Within r2SCAN+rVV10, the reaction MoCl5 → MoCl4* + Cl* at a full inhibitor layer of butylphosphonic acid (bound by BuPO3H2 → PC4H10O3* + ½ H2; 5.2 per nm²), less one molecule per cell, on bare cubic TaN(100), distorted (1.54 nm² cell) (remark: not checked against measurements; the ideal slab's distortion is peculiar to this cell; the reference layer relaxed to a lower form; the top may be a constrained point on the way into the layer) is found to have a transition-state energy referenced to the reactants at infinite separation of -1.83 eV and a ΔE‡ shift of the TS level by the inhibitor (inhibited − uninhibited, best site on each) of 5.56 eV.

Within rev-vdW-DF2//r2SCAN+rVV10, the reaction [C6H6N]* + HfCp2Me2 → Me* + [C6H6N]Hf(C5H5)2Me* (HfCp2Me2 = bis(cyclopentadienyl)dimethylhafnium) at a full inhibitor layer of aniline (bound by aniline → C6H6N* + ½ H2; 1.9 per nm²), less one molecule per cell, on bare (0001) face of ruthenium (slab cell with a surface area of 1.57 nm²) (remark: not checked against measurements; from a constrained structure, not a true saddle) is found to have a transition-state energy referenced to the reactants at infinite separation of -0.59 eV and an activation barrier from the adsorbed state of 0.72 eV.

Within HSE06-D3(BJ)//r2SCAN+rVV10, the reaction [C6H5O]* + MoO2Cl2 → Cl* + [C6H5O]MoO2Cl at a full inhibitor layer of phenol (bound by phenol + OH* → C6H5O* + H2O; 4.1 per nm²), less one molecule per cell, on non-crystalline SiO2 with 4.1 surface OH groups per square nanometer (slab cell with a surface area of 1.45 nm²) (remark: not checked against measurements; one patch of a glass that a learned potential made; the slab has a lower form) is found to have a transition-state energy referenced to the reactants at infinite separation of 1.31 eV, an activation barrier from the adsorbed state of 1.97 eV, an energy of the adsorbed products relative to the separated reactants of 0.24 eV and an overall reaction energy, separated reactants to separated products of 0.84 eV.

The reaction O-H* + HfCp(NMe2)3 → O-Hf(C5H5)(NMe2)2* + HNMe2 (HfCp(NMe2)3 = (cyclopentadienyl)tris(dimethylamido)hafnium) at a full inhibitor layer of 1-hexyne (bound by BuCCH + OH* → C6H9* + H2O; 5.0 per nm²), less one molecule per cell, on non-crystalline HfO2 with 6.7 surface OH groups per square nanometer (slab cell with a surface area of 1.19 nm²) was studied in ωB97M-V//r2SCAN+rVV10 (remark: not checked against measurements; from a constrained structure, not a true saddle; one patch of a glass that a learned potential made), where its transition-state energy referenced to the reactants at infinite separation equals 2.23 eV, its activation barrier from the adsorbed state equals 3.30 eV and its ΔE‡ shift of the TS level by the inhibitor (inhibited − uninhibited, best site on each) equals 4.04 eV.